Compound	Case	Method	Remark	Result
ZB AlN containing 4.17% zinc and 4.17% hafnium (cation basis)	stress-free, one quasi-random Al44Zn2Hf2N48 cell	r²SCAN+rVV10	-	mean Bader charge of Al 2.49 e; mean Bader charge of Hf 2.30 e; mean Bader charge of Zn 1.07 e; mean Bader charge of N -2.42 e
zircon-type HfSiO₄	substitutional B impurity at the Si site, charge 0, spin 1/2, about Cs symmetry, nucleus: Hf with 8 O at 2.08 to 2.37 Å, 2.37 Å from the atom with the most spin	PBEsol on HSE06 geometries	-	net spin on the atom (in its Voronoi cell) -0.009 electrons
an isolated pair of neutral C and Au atoms	lowest electronic state found, head-on collision, by centre-of-mass energy	scalar-relativistic r²SCAN	not checked against measurements	distance of closest approach (at 1 eV) 1.422 Å; distance of closest approach (at 3 eV) 1.366 Å; distance of closest approach (at 10 eV) 1.243 Å; distance of closest approach (at 30 eV) 1.073 Å; distance of closest approach (at 100 eV) 0.855 Å; distance of closest approach (at 300 eV) 0.658 Å
amorphous InGaZnO4 (cooled at 3 K/ps)	In atom (neighbours O at 2.10, 2.11, 2.17, 2.17 and 2.35 Å; H at 2.17 Å; nearest metal Zn at 3.08 Å; 2.17 Å from the defect) at an O vacancy holding one H (charge 0; as H on metal; the missing O was bonded to 2 In, 1 Ga and 1 Zn; nearest metals Zn at 1.9 Å, Ga at 1.9 Å, In at 2.0 Å, In at 2.4 Å and Zn at 3.2 Å)	r2SCAN	not checked against measurements; a learned potential made the glass; it may ionize in a larger cell; this method's Ga and In couplings were 30 to 70% too small in two measured radicals; the isotropic part lacks core polarization; this form is never the stable one in HSE06	isotropic ¹¹⁵In hyperfine coupling 96.0 MHz; principal ¹¹⁵In hyperfine value (smallest in size) 86.0 MHz; principal ¹¹⁵In hyperfine value (middle in size) 89.0 MHz; principal ¹¹⁵In hyperfine value (largest in size) 112 MHz
gas-phase dissociative electron attachment e⁻ + AsH2(NMe2) → AsH2⁻ + NMe2	-	CCSD(T)//ωB97X-D3(BJ)	not checked against measurements	thermochemical threshold energy at 0 K 1.08 eV
bare α-Al2O3(0001)	C atom (in CH3; bonded to 3 H, and to Al of the surface) of reacted SiHMe3 (split into C2H7Si (on Al and O) and CH3 (on Al)), coverage 0.73 per nm²	PBEsol ΔSCF on r²SCAN+rVV10 geometries	not checked against measurements; other products may be lower	core-level C 1s binding-energy shift (relative to C bonded to 3 H and Si in gaseous SiHMe3) -1.75 eV
gas-phase reaction HiPr-amd → CH3CH(CH3)NHC(CH3)NH + CH3CHCH2	HiPr-amd: N,N'-diisopropylacetamidine	transition-state theory on ωB97M-V//PBE0-D3(BJ) with Lindemann falloff	this method missed its lab check on main-group rates	log10 of the rate constant in s⁻¹ (300 °C, in 100 Pa of N2) -12.0
(0001) face of wurtzite-structure ZnO after hydroxylation, carrying 5.6 OH bridges per nm²	surface Zn atom (bonded to 4 O; 1.3 Å below the adsorbate-free surface's top heavy atom; one of 3 alike) beside the adsorbed product of the step OH* + EtSH → SEt* + H2O, coverage 0.92 per nm²	PBEsol ΔSCF on r²SCAN+rVV10 geometries	its lab check passed, but had no case like this; the slab has an unscreened polarization field; the slab's own field lowers the top's lines by roughly 0.2 eV against the substrate's; the product may have lower forms	core-level Zn 2p3/2 binding-energy shift (relative to the substrate's own line) 0.51 eV